* CsKFe$_{2}$Br$_{8}$ (space group P$\bar{1}$): r2SCAN+U+rVV10 electron mass (along a) 15 m_e
* In3GaO6 (space group R-3): DFT (r2SCAN) electron mass (in the ab plane) 0.21 m_e, electron mass (along c) 0.23 m_e
* NaNbO$_{3}$ (space group Pna2$_{1}$): DFT (r2SCAN) electron mass (along a) 0.43 m_e, electron mass (along b) 0.55 m_e, electron mass (along c) 21 m_e
* BiO$_{2}$ (space group Pnna): DFT (r2SCAN) electron mass (along a) 0.54 m_e, electron mass (along c) 1.9 m_e, electron mass (along b) 2.5 m_e
* Rb$_{3}$KAg$_{2}$H$_{6}$ (space group P$\bar{3}$m1): DFT (r2SCAN) electron mass (in the ab plane) 1.1 m_e, electron mass (along c) 3.1 m_e
* CeCmV$_{2}$O$_{8}$ (space group I$\bar{4}$m2): r2SCAN+U electron mass (in the ab plane) 1.3 m_e, electron mass (along c) 0.71 m_e
* VB$_{4}$O$_{7}$ (space group Cmcm): r2SCAN+U electron mass (along a) 7.8 m_e, electron mass (along b) 8.9 m_e
* BaPt$_{4}$As$_{6}$ (space group C2/c): DFT (r2SCAN) electron mass (at 13° from the normal to the ab plane) 0.16 m_e, electron mass (along b) 0.38 m_e, electron mass (at 13° from a) 0.69 m_e
* K2Mn2C12O12·2H2O (space group P21/c): r2SCAN+rVV10 electron mass (at 2° from the normal to the ab plane) 33 m_e, electron mass (along b) 38 m_e
* C8H24AlGe2P (space group P-1): r2SCAN+rVV10 electron mass (at 13° from b) 3.7 m_e, electron mass (at 17° from [10−1]) 7.2 m_e, electron mass (at 15° from [101]) 9.2 m_e
* TeS$_{2}$ (space group P$\bar{3}$m1): r2SCAN+rVV10 electron mass (in the ab plane) 0.14 m_e, electron mass (along c) 0.56 m_e
* Cs3TbAc2Se6 (space group C2/m): r2SCAN+rVV10 electron mass (along b) 0.48 m_e, electron mass (at 5° from the normal to the bc plane) 0.49 m_e, electron mass (at 5° from c) 0.59 m_e
* CaCe$_{2}$Se$_{2}$F$_{4}$ (space group I4/mmm): DFT (r2SCAN) electron mass (in the ab plane) 0.57 m_e, electron mass (along c) 5.3 m_e
* ScSbO$_{3}$ (space group R3m): DFT (r2SCAN) electron mass (in the ab plane) 0.59 m_e, electron mass (along c) 0.73 m_e
* CuCdPtO$_{4}$ (space group Imma): DFT (r2SCAN) electron mass (along a) 4.3 m_e, electron mass (along b) 5.2 m_e, electron mass (along c) 6.5 m_e
* ZrNb$_{3}$O$_{6}$ (space group R$\bar{3}$): DFT (r2SCAN) electron mass (in the ab plane) 4.2 m_e, electron mass (along c) 4.5 m_e